r²SCAN+rVV10 predicts that Pca2₁ HfO2 with Sc on 6.25% and V on 6.25% of the cation sites (no applied stress, one quasirandom Hf28Sc2V2O64 supercell, lowest-energy route found for polarity inversion of 32 f.u., path unconstrained) has an average volume per cation in the transition-state structure of 33.24 Å^3 and a calculated VBM–CBM gap (at the transition state) of 2.41 eV.
r²SCAN+rVV10 predicts that Be/Sn co-doped rocksalt GaN with 8.33% Be and 8.33% Sn on the cation sites (fully relaxed, single Ga40Be4Sn4N48 SQS) has an average volume per cation of 19.15 Å^3.
r²SCAN+rVV10 gives Pca2₁ HfO2 with Sr on 3.12% and Nb on 6.25% of the cation sites (all stresses relaxed to zero, one SQS model Hf29Nb2SrO64, homogeneous (not domain-wall) switching with polar and spacer layers swapped) (remark: another path to the same state is lower) an average volume per cation in the transition-state structure of 35.37 Å^3 and a calculated VBM–CBM gap (at the transition state) of 3.91 eV.
r²SCAN+rVV10 predicts that layered hexagonal Zn0.67Mg0.33O with In donors on 4.17% of the cation sublattice and compensating metal-site vacancies on 2.08% of it, flat layers imposed (fully relaxed, single Zn29Mg16In2O48 SQS) has an average volume per cation of 22.46 Å^3 and a c/a ratio of 1.255.
r²SCAN+rVV10 predicts that Sr-substituted polar orthorhombic HfO2 with Sr on 3.12% of cation sites, having compensating vacancies on 1.56% and uncompensated vacancies on 1.56% of its O sites (no applied stress, one quasirandom Hf31SrO62 supercell, lowest-energy route found for polarity inversion of 32 f.u., path unconstrained) has an average volume per cation in the transition-state structure of 32.99 Å^3 and a calculated VBM–CBM gap (at the transition state) of 1.99 eV.
r²SCAN+rVV10 gives Ba:Hf0.5Zr0.5O2 in the antipolar Pbca phase, 3.12 cation% Ba, with compensating V_O on 1.56% of O sites (εxx = εyy = +2% referred to the polar phase's (001) plane, this phase's own lowest-energy orientation, one SQS realization, Zr16Hf15BaO63) an average volume per cation of 34.23 Å^3 and a mean of the two in-plane normal stresses (positive in tension) of 5.9 GPa.
r²SCAN+rVV10 predicts that HfO2:N in the monoclinic P21/c phase, N on 3.12% of the anion sublattice, compensating V_O on 1.56% of sites (lattice-matched to the (001) plane of the polar phase at -2% biaxial strain, in its own lowest-energy orientation, Hf32O61N2 supercell) has an average volume per cation of 33.36 Å^3 and a mean of the two in-plane normal stresses (positive in tension) of -10.3 GPa.
r²SCAN+rVV10 predicts that (Sr, Hf)-codoped w-GaN with Sr on 8.33% and Hf on 8.33% of cation sites (fully relaxed, single Ga40Sr4Hf4N48 SQS) has an average volume per cation of 24.44 Å^3, a c/a ratio of 1.604 and a u_avg (wurtzite internal parameter) of 0.3811.
r²SCAN+rVV10 gives wurtzite Zn0.67Mg0.33O alloyed with Ca at 16.7% of the cation sites (zero external stress, single Zn24Mg16Ca8O48 SQS cell, concerted ferroelectric switching via layered hexagonal geometry) an average volume per cation in the transition-state structure of 24.11 Å^3, an axial ratio c/a at the transition state of 1.330 and a calculated VBM–CBM gap (at the transition state) of 2.35 eV.
r²SCAN+rVV10 gives (In, La)-codoped w-AlN with In on 8.33% and La on 8.33% of cation sites (zero external stress, single Al40In4La4N48 SQS cell, concerted ferroelectric switching via layered hexagonal geometry) an average volume per cation in the transition-state structure of 22.10 Å^3, an axial ratio c/a at the transition state of 1.307 and a calculated VBM–CBM gap (at the transition state) of 2.52 eV.
r²SCAN+rVV10 gives Hf0.5Zr0.5O2, polar orthorhombic Pca21 structure, O sublattice 3.12% vacant with no charge compensation ((001) film, in-plane biaxial strain -2%, a single quasi-random Hf16Zr16O62 configuration, best (lowest) unconstrained path found for reversing P in 32 f.u.) an average volume per cation in the transition-state structure of 32.46 Å^3 and a calculated VBM–CBM gap (at the transition state) of 1.75 eV.
r²SCAN+rVV10 predicts that antipolar Pbca-ZrO2 with 6.25% of the host cations replaced by scandium and 3.12% by tungsten (fully relaxed, single Zr29Sc2WO64 SQS) has an average volume per cation of 33.44 Å^3.
r²SCAN+rVV10 predicts that layered hexagonal (held flat) AlN with Mg on 16.7% of the cation sites and Sn on 16.7% of the cation sites (stress-free, one quasi-random Al32Mg8Sn8N48 cell) has an average volume per cation of 21.59 Å^3 and a c/a ratio of 1.273.
r²SCAN+rVV10 gives Pca2₁ HfO2 with Sc on 6.25% and W on 3.12% of the cation sites (stress-free, one Hf29Sc2WO64 SQS, homogeneous ferroelectric reversal, oxygen shifting across the cation planes via the Pbcm phase) an average volume per cation in the transition-state structure of 32.20 Å^3 and a calculated VBM–CBM gap (at the transition state) of 2.89 eV.
r²SCAN+rVV10 predicts that wurtzite-phase AlN in which arsenic occupies 2.08% of the anion positions (Al48N47As cell at zero stress, most favorable ferroelectric switching path found without constraints in 48 formula units) has an average volume per cation in the transition-state structure of 21.51 Å^3, an axial ratio c/a at the transition state of 1.616 and a calculated VBM–CBM gap (at the transition state) of 3.46 eV.
r²SCAN+rVV10 gives polar orthorhombic (Pca21) HfO2 with Mg on 3.12% of the cation sites, compensating vacancies on 1.56% of the O sites and uncompensated vacancies on 1.56% of the O sites (stress-free, one quasi-random Hf31MgO62 cell, lowest unconstrained path found for polarization reversal in 32 formula units) an average volume per cation in the transition-state structure of 32.73 Å^3 and a calculated VBM–CBM gap (at the transition state) of 2.09 eV.
r²SCAN+rVV10 predicts that wurtzite ZnS alloyed with Ca at 16.7% of the cation sites (zero external stress, single Zn40Ca8S48 SQS cell, concerted ferroelectric switching via layered hexagonal geometry) has an average volume per cation in the transition-state structure of 41.20 Å^3, an axial ratio c/a at the transition state of 1.412 and a calculated VBM–CBM gap (at the transition state) of 1.94 eV.
r²SCAN+rVV10 gives polar orthorhombic (Pca21) HfO2 with Al on 12.5% of the cation sites and compensating vacancies on 3.12% of the O sites ((001) film at -2% biaxial strain, one quasi-random Hf28Al4O62 cell, uniform polarization reversal with oxygen crossing the cation planes, through Pbcm) (remark: a more distorted form of the stress-free polar phase is lower) an average volume per cation in the transition-state structure of 31.10 Å^3 and a calculated VBM–CBM gap (at the transition state) of 3.61 eV.
r²SCAN+rVV10 predicts that Pca2₁ HfO2 with Sc on 9.38% and V on 9.38% of the cation sites (fully relaxed, single Hf26Sc3V3O64 SQS) has an average volume per cation of 32.95 Å^3 and a mean polar displacement of the anions from their fluorite sites of 0.245 Å.
r²SCAN+rVV10 predicts that Mg-substituted polar orthorhombic Hf0.5Zr0.5O2 with Mg on 3.12% of cation sites, having compensating vacancies on 1.56% and uncompensated vacancies on 1.56% of its O sites (0 GPa, one Zr16Hf15MgO62 quasirandom supercell, spatially uniform +P to −P switching, tetragonal pathway) has an average volume per cation in the transition-state structure of 33.47 Å^3 and a calculated VBM–CBM gap (at the transition state) of 1.66 eV.
r²SCAN+rVV10 gives Pca2₁ HfO2 with Mg on 6.25% and Nb on 12.5% of the cation sites (all stresses relaxed to zero, one SQS model Hf26Nb4Mg2O64, homogeneous (not domain-wall) switching with polar and spacer layers swapped) an average volume per cation in the transition-state structure of 34.75 Å^3 and a calculated VBM–CBM gap (at the transition state) of 3.75 eV.
r²SCAN+rVV10 gives zinc blende AlN co-doped with 12.5% Li and 12.5% Ta on the cation sites (fully relaxed, single Al36Li6Ta6N48 SQS) an average volume per cation of 21.93 Å^3.
r²SCAN+rVV10 gives antipolar Pbca-Hf0.5Zr0.5O2 with 12.5% of the host cations replaced by yttrium and 6.25% by molybdenum (fully relaxed, single Hf13Zr13Y4Mo2O64 SQS) an average volume per cation of 33.81 Å^3.
r²SCAN+rVV10 predicts that wurtzite GaN with Zn on 25% of the cation sites and W on 8.33% of the cation sites (stress-free, one quasi-random Ga32Zn12W4N48 cell, lowest unconstrained path found for polarization reversal in 48 formula units) has an average volume per cation in the transition-state structure of 24.06 Å^3, an axial ratio c/a at the transition state of 1.647 and a calculated VBM–CBM gap (at the transition state) of 0.40 eV.